crystal  space group  case  method  remark  result
Co3Si  P63/mmc  Mn substituting for Co, 1 in 18  PBEsol  -  N(E) within ~0.4 eV of E_F 1.270 states/eV per atom; spin polarization near the Fermi level -0.07 %; net spin magnetisation per cell 2.8 Bohr magnetons; max. atomic spin moment m_s 2.022 Bohr magnetons
Zr2CoGe2  C2/m  -  r²SCAN+rVV10  -  N(E) within ~0.4 eV of E_F 0.635 states/eV per atom
BaHf4S8  R-3m  -  HSE06  -  N(E) within ~0.4 eV of E_F 0.288 states/eV per atom
Ti5Ta2Nb  Fmm2  neutral Ti vacancy (site 1 of 3), 32-atom simulation cell  r²SCAN+SOC  -  N(E) within ~0.4 eV of E_F 1.354 states/eV per atom
TiTa3Co8  P-4m2  Zr substituting for Ta (next to 12 Co and 4 Ta), 1 in 6  PBEsol  -  N(E) within ~0.4 eV of E_F 1.380 states/eV per atom; spin polarization near the Fermi level -11.20 %; net spin magnetisation per cell 4.854 Bohr magnetons; max. atomic spin moment m_s 0.349 Bohr magnetons
BaMg3La2  P4/mmm  neutral interstitial O, 24-atom simulation cell  optB88-vdW  -  N(E) within ~0.4 eV of E_F 0.964 states/eV per atom
Ta2NbSi2  P4/mbm  substitutional Sc on the Nb site, site fraction 1/6  r2SCAN  -  N(E) within ~0.4 eV of E_F 0.473 states/eV per atom
FeZn2Al6  P31m  substitutional Cd on the Zn site, site fraction 1/12  TM  -  N(E) within ~0.4 eV of E_F 0.418 states/eV per atom
Sc4CuTe  P2_1/m  substitutional I on the Te site, site fraction 1/4  optB88-vdW  -  N(E) within ~0.4 eV of E_F 1.144 states/eV per atom
SrMgCu10  Pmmm  neutral Cu vacancy (site 4 of 5), 24-atom simulation cell  HISS  -  N(E) within ~0.4 eV of E_F 0.258 states/eV per atom
Fe4Al3B2  P4/mmm  substitutional Sn on the Al site (next to 2 Al, 4 B and 8 Fe), site fraction 1/12  LDA  -  N(E) within ~0.4 eV of E_F 0.584 states/eV per atom
IrCuAl6  P4/mmm  neutral Al-on-Ir antisite defect, 32-atom simulation cell  HISS  -  N(E) within ~0.4 eV of E_F 0.286 states/eV per atom
NbW2MoS8  Pm  -  HSE06+D3(BJ)  -  N(E) within ~0.4 eV of E_F 0.200 states/eV per atom
ScZr2Au6  C2/m  neutral Sc-on-Au antisite defect (next to 5 Au, 3 Sc and 2 Zr), 27-atom simulation cell  r2SCAN  doubtful: the average over energy may be far from the value at the Fermi level itself, and can even change the other way  N(E) within ~0.4 eV of E_F 0.551 states/eV per atom
PtGe2  P-1  neutral Pt vacancy, 36-atom simulation cell  r²SCAN+SOC  -  N(E) within ~0.4 eV of E_F 0.397 states/eV per atom
Pd2Sn2Te7Se  P1  -  MS-B86bl  -  N(E) within ~0.4 eV of E_F 0.441 states/eV per atom
Cr2Rh9Co  P4/mmm  Mn substituting for Co, 1 in 4  PBEsol  -  N(E) within ~0.4 eV of E_F 1.123 states/eV per atom; spin polarization near the Fermi level 12.59 %; net spin magnetisation per cell 17.19 Bohr magnetons; max. atomic spin moment m_s 3.025 Bohr magnetons
MnAu7  I4/mmm  neutral Mn vacancy, 32-atom simulation cell  HSEsol  -  N(E) within ~0.4 eV of E_F 0.256 states/eV per atom; spin polarization near the Fermi level -3.13 %; net spin magnetisation per cell 4.83 Bohr magnetons; max. atomic spin moment m_s 4.619 Bohr magnetons
HfRh2Cu  P4/mmm  -  LDA  -  N(E) within ~0.4 eV of E_F 0.856 states/eV per atom
Sc4FeRh3  I4/mmm  -  r2SCAN  -  N(E) within ~0.4 eV of E_F 0.400 states/eV per atom
D024 TiPd3  -  substitutional As on the Ti site (site 2 of 2), 8.33% As doping  r2SCAN  doubtful: the average over energy may be far from the value at the Fermi level itself, and can even change the other way  N(E) within ~0.4 eV of E_F 0.387 states/eV per atom
SrAu3Sn3  Pmmn  neutral Au vacancy (6-fold site), 28-atom simulation cell  r2SCAN  -  N(E) within ~0.4 eV of E_F 0.327 states/eV per atom
Sr2Pb2SiGe  Pmn2_1  -  HSE06  -  N(E) within ~0.4 eV of E_F 0.390 states/eV per atom
Y7LuAsP3Te4  Cm  closely spaced dopants  r2SCAN  -  N(E) within ~0.4 eV of E_F 0.344 states/eV per atom